Ba₂Mn₂Bi₂O (P6₃/mmc) | r²SCAN+rVV10 (remark: not the ground state) | electronic density of states near the Fermi level (within about 0.4 eV) 0.110 states/eV per atom | spin polarisation near the Fermi level -17.06 % | maximum local spin moment 3.732 μB
PdTa₂Se₅ (Cmcm) | PBE+D3(BJ) | heat of formation -0.67 eV atom⁻¹
HfTa₂ZrSi₄ (Pmm2), neutral tantalum antisite on the zirconium site, supercell size: 32 atoms | r2SCAN | average displacement of first-nearest-neighbor atoms away from the defect site -0.041 Å | max. displacement of host atoms 0.077 Å
Sb₂Ge₃O₉ (P6₃/m), sheet, 1 layer thick | LDA | electron effective mass 5.63 m0
wurtzite CdS(101̄0) (P6₃mc), 3.6 Å thick layer | HSE06@PBE | EA 3.44 eV; vs experiment: CdS (P63mc): electron affinity = 4.5 eV (n-type)
ordered TiSi₀.₇₅Ge₀.₂₅ (Fmmm), tantalum incorporated on the titanium sublattice (site 2 of 2), on 1 of 16 sublattice sites | PBEsol | electronic density of states near the Fermi level (within about 0.4 eV) 0.611 states/eV per atom
Ba₂TiZrO₆ (P4/mmm) | mBJ (remark: doubtful) | electron effective mass 0.98 m0
PtCuAl₄ (I422) | PBEsol | volume 15.2 Å³ per atom
Ga2TeSe (P3m1), sheet, 2 layers | MACE-MPA-0+D3(BJ) (machine-learned potential) | cleaving energy 0.37 J m-2
rocksalt MgS(001) (Fm3̄m), 10.4 Å thick layer | r2SCAN | computed band-gap energy 3.58 eV
TaTiRu₂(110) (P4/mmm), 8.8 Å thick layer | PBE | electronic density of states near the Fermi level (within about 0.2 eV) 0.726 states/eV per atom
ZrSiO₄(110) (I4₁/amd), 9.4 Å thick layer | PBEsol | EA 3.54 eV
SnSSe (P2/m), tellurium incorporated on the selenium sublattice, on 1 of 8 sublattice sites | PBE+D3(BJ) | substitution energy E_sub 0.55 eV
ordered Sn₀.₂Si₀.₈C (I4̄m2), neutral silicon antisite on the carbon site (site 1 of 3), supercell size: 50 atoms | mBJ | computed largest spacing between adjacent energy levels near the Fermi level 1.774 eV | computed highest occupied to lowest unoccupied eigenvalue gap 1.774 eV
Na₄SeSO₈ (F222) | PBE | average ε∞ 2.349 | long-wavelength refractive index n∞ averaged over polarisation directions 1.532
GeNiSi, (110) film, about 8 Å thick, with Fe for the outermost Si | PBEsol | work function φ 4.61 eV
ceria (CeO₂), nitrogen incorporated on the oxygen sublattice, 12.5% N doping | PBE | total spin moment per cell 1 μB
diamond-cubic Ge(111) (Fd3̄m), 6.7-Å-thick slab passivated with hydrogen | r2SCAN (remark: doubtful: it includes the strain energy of another functional's geometry) | surface energy γ relative to the bulk crystal and gas-phase H₂ 0.276 J m-2
Sr₄Bi₂O(100) (I4/mmm), 5.1 Å thick layer | PBEsol | ionization potential (IP) 2.59 eV
Pd2GeSi (Pmn21), (100) surface, 6.9 Å film | r2SCAN | electronic density of states near the Fermi level (within about 0.2 eV) 0.338 states/eV per atom
LaLuO₂Cl₂ (Imma) | RPBE | volume 19.4 Å³ per atom
ordered Zr₀.₇₅Ti₀.₂₅C (Pm3̄m), neutral carbon vacancy defect (next to 6 Zr), supercell size: 32 atoms | rSCAN | electronic density of states near the Fermi level (within about 0.4 eV) 0.187 states/eV per atom
MoGeSi (Pnma), neutral interstitial hydrogen atom, pure-element reservoirs, 24-atom supercell | PBEsol | energy of formation 0.59 eV
Mg₂GeSiO₆ (R3) | PBE+D3(BJ) | electron effective mass 0.39 m0
Zr3WCoRuSi3 (Pm) | PBEsol | volume 15.6 Å³ per atom
ordered PtS₀.₅Se₁.₅ (Pm), sheet, 2 layers thick | r²SCAN+rVV10 (remark: doubtful) | ionization potential (IP) 5.21 eV
CuPt-ordered InP₀.₅As₀.₅(112̄0), 4.2 Å thick layer | PBE0@PBE | EA 2.99 eV
CoNiSi₄(112̄0) (R3̄m), 7.5 Å thick layer | r2SCAN (remark: doubtful) | electronic density of states near the Fermi level (within about 0.2 eV) 0.367 states/eV per atom
SrCaTi2O6 (I-42m), (100) surface, 5.4 Å film | PET-OMAD-S (machine-learned potential) | surface energy 0.90 J m-2
Ti₃MoN₂(010) (Imm2), 6.2 Å thick layer | PBEsol | surface energy 2.12 J m-2
InGa₂As₃ (Cm), neutral indium vacancy defect, biaxially strained by +0.8% in the (101̄0) plane ({211} in cubic notation), cell of 24 atoms | PBEsol | average displacement of first-nearest-neighbor atoms away from the defect site -0.321 Å | max. displacement of host atoms 0.416 Å
InBiGaAlSb4 (I-4), (100) surface, 12.8 Å film | MACE-MPA-0 (machine-learned potential) | surface energy 0.35 J m-2